First-principles data

monoclinic Nb<sub>2</sub>Sn<sub>2</sub>S<sub>5</sub>Se<sub>3</sub> (Cm, no. 8) by LDA (remark: doubtful: the average over energy may be far from the value at the Fermi level itself, and can even change the other way) -> density of states within about 0.4 eV of the Fermi level 0.375 states/eV per atom
rhombohedral PbB<sub>2</sub>GeO<sub>6</sub> (R-3, no. 148) by PBE -> hole mass (harmonic mean over directions) 1.642 m_e